At the (RPA+rSE)@PBEsol//r2SCAN+rVV10 level, the reaction HCl(g) → HCl(surface, split or whole) on initially clean bixbyite In2O3(111) after adsorption of 6.8 HCl/nm² (surface unit cell of 1.78 nm²) (remark: not checked against measurements; a rebuilt layer, which a real surface needn't reach) shows a coverage-averaged reaction energy, 0 → this coverage of -1.40 eV.

At the DFT (r2SCAN) level, an O atom (bonded to 2 Ga and 1 Zn; to 1 In, 2 Ga and 1 Zn without the defect; 2.56 Å from the defect) at an O vacancy (charge +2; the missing O was bonded to 1 Ga and 2 Zn; nearest metals Ga at 2.0 Å, Zn at 2.1 Å, Zn at 2.7 Å, Ga at 3.1 Å and Ga at 3.1 Å) in amorphous InGaZnO4 cooled from the melt at 3 K/ps (remark: not checked against measurements; a learned potential made the glass; the structure isn't a minimum in HSE06; includes a lasting rearrangement of the glass; without the cell's charged background, about 0.2 eV higher per unit of positive charge; with the core hole its sign may differ) shows an initial-state O 1s core-level binding energy shift relative to the O average in the defect-free film of -0.08 eV and an initial-state contribution to the O 1s binding energy shift, referenced to the same atom with no defect present of -0.09 eV.

At the HSE06 on r2SCAN geometries level, an O atom (bonded to 1 In, 1 Ga and 1 Zn; 3.52 Å from the defect) at interstitial H (charge -1; as a hydroxyl; nearest metals Ga at 2.5 Å, Zn at 2.7 Å, In at 2.7 Å, Zn at 3.1 Å and In at 3.2 Å) in amorphous multicomponent oxide with In, Ga and Zn cations in a mole ratio of 4:1:1 (remark: such values missed their lab check; a learned potential made the glass; it may ionize in a larger cell; metals trap two of the electrons, and in HSE06 such forms are almost never as stable as charge +1) shows a nuclear quadrupole coupling constant C_Q of ¹⁷O of 4.05 MHz.

At the r2SCAN-D4//ωB97X-D3(BJ) level, gaseous Ru(NH2)2 (name: diamidoruthenium) (remark: not checked against measurements; a ground state's spin is unsure) shows a first vertical ionization energy of 7.44 eV, an ionization energy (adiabatic) of 7.25 eV and a vertical first electron affinity of 0.58 eV.

According to RPBE at r2SCAN's lattice, the C-Ge pair (C_Si–Ge_Si) in low quartz (SiO2) (C1-symmetric defect with net charge 0) has an average distance between the defect C atom and 4 neighboring O atoms of 1.407 Å.

According to rev-vdW-DF2, Mo(HN(CH3)2)(N(CH3)2)3N adsorbed on Mo/N-terminated β-Mo2N(001) (remark: this method missed its lab check; some starts fell apart, so it may be short-lived) has a formation energy taking Mo(s), CH4(g), NH3(g) and H2(g) as the reference states of 4.52 eV.

According to PBEsol + harmonic transition-state theory on rescaled r2SCAN geometries and vibrations, C_i migration in Ti [P6_3/mmc] (easiest diffusion direction, lying in (001)) (remark: the same calculation in r2SCAN missed its lab check on diffusivities) has a common logarithm of the diffusion constant in m² s⁻¹ at 100 °C of -29.3, a common logarithm of the diffusion constant in m² s⁻¹ at 400 °C of -18.9, a common logarithm of the diffusion constant in m² s⁻¹ at 800 °C of -14.1, a diffusion Ea (local Arrhenius slope, 400 °C) of 1.73 eV and a log₁₀[D₀/(m² s⁻¹)] at 400 °C of -5.9.

At the DFT (r2SCAN) level, interstitial Cl (Cl_i) in IrAl [Pm-3m] (lowest-energy site, Cl coordinated by 2 Al and 2 Ir) (remark: the real crystal is probably full of vacancies, unlike this ideal one) shows a Cl Bader charge of -0.96 e and a Cl Bader volume of 13.6 Å³.

At the ωB97M-V/SMD//B3LYP-D4 level, the aqueous cleavage of the Si-N bond of Si(NH2)3-NHSi(CH3)3 (a cluster model of SiCN) by F⁻ (3 further explicit waters, etchant at 1 mol/L, associative path) (remark: this method missed its lab check) shows a free energy of the pre-reaction complex with respect to the isolated reactants at 25 °C of 27.5 kJ mol⁻¹, a G_rel of the 1st TS (forming Si–F bond, 25 °C, zero at separated reactants) of 73.1 kJ mol⁻¹, a ΔG for forming the first intermediate, an adduct, from the separate reactants at 25 °C of 53.7 kJ mol⁻¹, a free energy of the hydrogen-transfer transition state TS2 with respect to the isolated reactants at 25 °C of 80.6 kJ mol⁻¹, a free energy of intermediate 2 (an adduct) with respect to the isolated reactants at 25 °C of 68.9 kJ mol⁻¹ and a free energy of the third transition state (Si-N bond breaking) with respect to the isolated reactants at 25 °C of 80.6 kJ mol⁻¹.

At the PBEsol + Boltzmann transport with a constant relaxation time level, PtIn [C2/m] (r²SCAN geometry, b < c < a setting) (remark: the same calculation in r2SCAN missed its lab check on Hall coefficients for a constant mean free path; so anisotropic that a polycrystal's value can lie far from the mean) shows an orientationally averaged weak-field ordinary Hall coefficient at 295 K of 1.79 ×10⁻¹⁰ m³/C.

According to DFT (r2SCAN), Mg-substituted polar orthorhombic ZrO2 with Mg on 3.12% of cation sites and 1.56% of the O sites vacant to compensate it (Zr31MgO63 SQS supercell, one configuration, matched to the polar phase's (001) plane at +3% biaxial strain, own lowest-energy orientation) (remark: not checked against measurements) has a relative energy with respect to the ferroelectric Pca2_1 film of -22.1 meV per formula unit.

According to RPBE//rev-vdW-DF2, the loss of one H atom from adsorbed C2H6 to the Mo(110) surface, leaving C2H5* and H* (remark: the reactant is unbound in this method, so this means little) has an intrinsic activation energy of the surface step, from the adsorbed reactant of 0.91 eV.

According to r2SCAN+rVV10, the reaction Hf(NMe2)4 → C8H23HfN4* + H* (by C-H scission; Hf(NMe2)4 = tetrakis(dimethylamido)hafnium) at a full inhibitor layer of benzenethiol (bound by PhSH → C6H5* + S* + ½ H2; 2.0 per nm²), less one molecule per cell, on clean tungsten (110) surface (1.48 nm² surface unit cell) has a TS bond length of the reacting C–H pair of 1.47 Å, a TS bond length of the reacting H–W pair of 1.82 Å and a TS bond length of the reacting C–W pair of 2.44 Å.

According to rev-vdW-DF2//r2SCAN+rVV10, the reaction triazole → C2H2N3* + H* (by N-H scission; triazole = 1,2,4-triazole) on amorphous HfO2 surface with an OH density of 6.7 nm⁻² (1.19 nm² surface unit cell) (remark: not checked against measurements; one patch of a glass that a learned potential made) has an energy of the adsorbed products relative to the separated reactants of -0.95 eV.

According to hybrid DFT (HSE06), a Zr atom (bonded to 5 O at 1.88 to 2.22 Å; 1.3 Å into the monoclinic ZrO2 from the interface) in a stack of monoclinic-phase (001) ZrO2 on top of a-SiO2 (remark: one small model of the interface) has an IAO partial charge on Zr in the ground state of 1.61 e.

At the rev-vdW-DF2//r2SCAN+rVV10 level, the reaction Si2H6(g) → Si2H5* + H* (dissociative adsorption) at the two atoms of one dimer (bare Si and bare Si) on adsorbate-free Si(001)-(2×1) with one Ge atom immediately below the reaction site (surface cell area 2.36 nm²) (remark: r2SCAN+rVV10 missed its lab check on barriers) shows an activation barrier relative to the adsorbed state of 0.24 eV, a transition-state energy relative to the separated reactants of -0.36 eV, a backward reaction barrier of 1.95 eV and a maximum uphill energy along the reaction pathway, from any state to any later one of 0.24 eV.

At the r2SCAN+rVV10 level, HfBr4 on clean Cu(111) (molecular adsorption, coverage 1.14 nm⁻²) (remark: this method missed its lab check) shows an energy of adsorption, negative when adsorption is favorable of -1.78 eV.

At the ωB97X-D3(BJ) level, an intermediate in the gas-phase ligand-exchange reaction SiCl4 + AlH3 → SiHCl3 + AlH2Cl (singlet state, old and new bonds both present) shows a Si-Cl bond length (bond that breaks during the reaction) of 2.20 Å, a Si-Cl MBO (bond broken on reaction) of 0.80, an Al-H bond length (bond that breaks during the reaction) of 1.67 Å, an Al-H MBO (bond broken on reaction) of 0.46, a silicon–hydrogen distance for the bond that the reaction forms of 1.68 Å and a bond order (Mayer) of the Si–H bond formed on going from reactants to products of 0.47.

At the RPBE on r2SCAN+rVV10 geometries level, one Cr atom on free-standing monolayer 1H-WS2 with O in place of one S of the upper face (remark: the same calculation in r2SCAN+rVV10 missed its lab check) shows an E_bind at the most favourable binding site, free-atom reference, positive when bound of 0.52 eV and an energy relative to an adatom on the pristine sheet at its deepest site of 0.03 eV.

According to PBE0-D3(BJ), the gas-phase reaction Ir(EtCp)(chd) → Ir(cyclo[C(CH2)CHCHCHCH])(chd) + CH3 (chd: 1,3-cyclohexadiene) (remark: not checked against measurements) has a molar enthalpy of reaction at 298 K of 328.5 kJ mol⁻¹ and a ΔS_rxn (298 K, 1 bar) of 173 J/(mol K).

At the rev-vdW-DF2 with HSE06 band edges level, an Al-on-Ti substitution (Al_Ti) in Pb2ZrTiO6 [R3m] (Δμi = 0 for all elements, relative to the elemental phases) (remark: not checked against measurements) shows a formation energy with the Fermi level at midgap of 1.18 eV and a most stable charge state with the Fermi level at midgap of -1 e.

At the PBE0-D3(BJ)//ωB97X-D3(BJ) level, the gas-phase ion-pair formation e⁻ + Ru(allyl)I(CO)2 → Ru(allyl)I(CO)⁻ + CO⁺ + e⁻ (remark: not checked against measurements) shows a thermochemical threshold at 0 K of 13.49 eV.

According to DFT (r2SCAN), an O atom (bonded to 3 In and 1 Zn; 3.93 Å from the defect) at an O vacancy (charge +2; the missing O was bonded to 1 In and 3 Zn; nearest metals Zn at 2.0 Å, Zn at 2.0 Å, Zn at 2.3 Å, In at 2.7 Å and In at 3.3 Å) in amorphous ternary oxide containing indium and zinc in a mole ratio of 2 to 1 (remark: not checked against measurements; a learned potential made the glass; without the cell's charged background, about 0.2 eV higher per unit of positive charge; with the core hole its sign may differ) has an initial-state O 1s core-level binding energy shift relative to the O average in the defect-free film of -0.14 eV and an initial-state contribution to the O 1s binding energy shift, referenced to the same atom with no defect present of -0.02 eV.

At the DFT (r2SCAN) level, Nb [Im-3m] (stretched along [100], otherwise unconstrained) (remark: past the first instability in r2SCAN) shows an elastic strain energy per atom under a tensile strain of 7.5% of 45.7 meV per atom, an elastic strain energy per atom under a tensile strain of 10% of 78.4 meV per atom, an elastic strain energy per atom under a tensile strain of 12.5% of 116.9 meV per atom, an elastic strain energy per atom under a tensile strain of 15% of 159.2 meV per atom, an elastic strain energy per atom under a tensile strain of 17.5% of 204.1 meV per atom and an elastic strain energy per atom under a tensile strain of 18.8% of 226.4 meV per atom.